We ran HSE06 on In on Ge's site next to a vacancy of Ge in diamond-cubic Ge (Fd-3m) (in its lowest form at each charge) and found that its defect relaxation volume for q = 0 is -16.3 Å^3, its biaxial strain coefficient of the defect formation energy ((001) plane, tensile positive), lowest value over all orientations, charge state 0 is 78 meV/%, its upper bound over defect orientations of the formation energy change per unit tensile biaxial strain in the (001) plane, defect charge 0 is 105 meV/%, its dE_f/dε for uniaxial stress ∥ [110] (ε > 0 in tension, q = 0, min. over orientations) is -25 meV/% and its strain sensitivity of the defect formation energy under [110] uniaxial tensile stress, signed maximum over orientations (q = 0) is 102 meV/%.
We ran r2SCAN on MgZnO₂ in space group Pmc2₁ doped to 1.3×10²¹ cm⁻³ with Sn on the Mg sublattice (6.25% of sites) (ordered alloy supercell, periodic charge-neutral doping, pristine r2SCAN lattice constants, SOC not included) (remark: not checked against measurements) and found that its calculated lowest in-gap IB mean energy, E − E_VBM is 0.08 eV, its calculated impurity band bottom of the lowest in-gap band, above the VBM is 0.04 eV, its calculated maximum energy of the lowest defect band in the gap above the valence band edge is 0.12 eV, its lowest in-gap IB filling is 100 %, its share on Sn of the lowest impurity band in the gap is 0.0 % and its weight on Sn neighbor sites of the lowest-lying impurity band in the gap is 19 %.
We ran r2SCAN-D4//ωB97X-D3(BJ) on the gas-phase oxidative addition of SiH₂Cl₂ to the N,N'-dimethylacetamidinate complex Ir(Me-amd)(CO)₂, forming Ir(Me-amd)(SiH₂Cl)Cl(CO)₂ (Me-amd: N,N'-dimethylacetamidinate) (remark: the same calculation in ωB97M-V missed its lab check on activation energies) and found that its 298 K activation enthalpy for the singlet channel measured from the separated-reactant asymptote is 57.8 kJ mol⁻¹.
We ran r2SCAN+rVV10 on the reaction O-Mg(EtCp)* + O3 → O-Mg(EtCpO3)* (oxidant's insertion; following O-H* + Mg(EtCp)2 → O-Mg(EtCp)* + EtCpH; the grafted Mg is bonded to one O and one OH of the surface) on SiO₂(101) surface (α-cristobalite) bearing 4.9 OH/nm² as single silanols (cell cross-section 1.63 nm² parallel to the surface) (remark: not checked against measurements) and found that its adsorption energy prior to reaction, negative for binding is -0.57 eV, its energy of reaction, from isolated reactants to product is -1.22 eV and its reaction energy at the most stable site found, from separated reactants to product is -1.31 eV.